Simulation summary

compound	symmetry	system	functional	remark	result
HfZrO4	Pc	Al on Hf's site next to Sr on Hf's site, polar orthorhombic phase, Hf and Zr in alternate (001) planes, charge -3	r2SCAN	-	q_Bader(O) for one atom 2.9 Å from the defect center (higher of 2 distinct values at this distance) -1.33 e; q_Bader(O) for one atom 3.4 Å from the defect center -1.31 e; net Bader charge of one oxygen atom located 3.6 Å from the center of the defect, for the lower-valued of 2 kinds of site there -1.44 e; q_Bader(O) for one atom 3.6 Å from the defect center (higher of 2 distinct values at this distance) -1.29 e; q_Bader(O) for one atom 3.8 Å from the defect center -1.32 e; q_Bader(O) for one atom 4.0 Å from the defect center -1.33 e
hydroxyl-covered monoclinic HfO2(-111) with OH densities of 2.3 nm⁻² (terminal) and 2.3 nm⁻² (bridging)	-	surface O atom (bonded to H and Hf, and to Si of the adsorbate; 0.2 Å above the adsorbate-free surface's top heavy atom) beside intact adsorbed SiCl2, coverage 0.76 per nm²	r2SCAN on r2SCAN+rVV10 geometries	at best metastable, as a reacted form is lower	net Bader charge of the oxygen atom in the ground state -1.46 e; O Bader charge (core-hole state, incl. hole charge) -0.94 e
hydroxylated α-cristobalite SiO2(101) (single silanols, 4.9 OH/nm²)	-	surface O atom (bonded to Si, and to Sb of the adsorbate; 0.4 Å below the adsorbate-free surface's top heavy atom) beside the adsorbed product of the step O-SbCl2* + Sb(SiMe3)3 → O-SbCl(Sb(SiMe3)2)* + SiMe3Cl (earlier: SbCl3 binds at O-H and loses Cl as HCl), coverage 0.61 per nm²	r2SCAN on r2SCAN+rVV10 geometries	the product may have lower forms; less sure, as electrons probably drifted into a level that the hole pulls down	O Bader charge (core-hole state, incl. hole charge) -0.87 e
hydroxylated wurtzite ZnO(0001) (5.6 bridging OH/nm²)	-	O atom (bonded to O and 2 Zn of the surface) of adsorbed atomic O, coverage 0.92 per nm²	r2SCAN on r2SCAN+rVV10 geometries	the slab has an unscreened polarization field; a bond of the surface opens; less sure, as electrons probably drifted into a level that the hole pulls down	O Bader charge (core-hole state, incl. hole charge) -0.36 e; gain in QTAIM electron population of the adsorbate due to the core hole (exaggerates the charge transfer) 0.71
periclase (MgO)	-	palladium dopant on a magnesium site, charge +2	r2SCAN	-	average partial charge from Bader analysis of 6 oxygen atoms 2.0 Å away from the defect center -1.37 e; average partial charge from Bader analysis of 9 magnesium atoms 3.0 Å away from the defect center 1.67 e
amorphous InGaZnO4 with 6.9 OH per nm²	-	surface O atom (bonded to Ga, and to Hf of the adsorbate; 0.3 Å below the adsorbate-free surface's top heavy atom) beside the adsorbed product of the step O-H* + O-Hf(NEtMe)3* → (O)2Hf(NEtMe)2* + HNEtMe (earlier: Hf(NEtMe)4 binds at O-H and loses NEtMe as HNEtMe), coverage 0.86 per nm²	r2SCAN on r2SCAN+rVV10 geometries	one small patch, and a learned potential made the glass; the surface is metastable, as it has a lower form; the product may have lower forms	net Bader charge of the oxygen atom in the ground state -1.20 e; O Bader charge (core-hole state, incl. hole charge) -0.73 e
Si(111), with one OH on each top Si atom	-	surface O atom (bonded to H and Si, and to Mo of the adsorbate; 0.1 Å below the adsorbate-free surface's top heavy atom; one of 2 alike) beside reacted MoO2Cl2 (split into Cl2MoO (on O) and O (on Si)), coverage 0.87 per nm²	r2SCAN on r2SCAN+rVV10 geometries	an idealized termination; other products may be lower	net Bader charge of the oxygen atom in the ground state -1.45 e; O Bader charge (core-hole state, incl. hole charge) -1.00 e; CLS_max − CLS_min for O 1s over like atoms (initial state) 0.22 eV
clean Si0.5Ge0.5(100)-p(2×2) with buckled dimers	-	O atom (bonded to O, and to Ge of the surface) of intact adsorbed O3, coverage 0.82 per nm²	r2SCAN on r2SCAN+rVV10 geometries	one random arrangement of the alloy; at best metastable, as a reacted form is lower	net Bader charge of the oxygen atom in the ground state -0.53 e